Simulation summary

Formula & Theory & Stark shift of the gap [meV] & Capacitance-equivalent thickness [nm] \\
\hline
H|Si1Ge1|Br at −2.8% strain with 12×10¹² electrons per cm² & LDA (charged gate) & -73 & 1.62 \\